DFT results

Pd2PtMn (P4/mmm, #123) was studied in rMS-RPBEl (remark: doubtful: it includes the strain energy of another functional's geometry), where its enthalpy of formation equals -0.39 eV/atom.
Within MACE-MPA-0 (machine-learned potential), Pd2Sr2TeSeO12 (C2, #5) is found to have an isotropic shear modulus μ (Hill approximation) of 39.10 GPa, an aggregate Young's modulus Y (VRH) of 102.3 GPa, a Poisson's ratio (Hill) of 0.308, a vL (polycrystal) of 5.258 km s⁻¹, a vt (polycrystal) of 2.769 km s⁻¹ and a Debye temperature (elastic) of 380.4 K.
BiAlMg2O6 (R3, #146) was studied in hybrid DFT (HSE06), where its theoretical direct gap Eg,dir equals 3.338 eV.
WV3Ta2 (R-3m, #166) ((11-20) biaxial strain, ε = +1%) was studied in DFT (r2SCAN), where its εzz (z normal to the (11-20) plane) equals -0.997 %.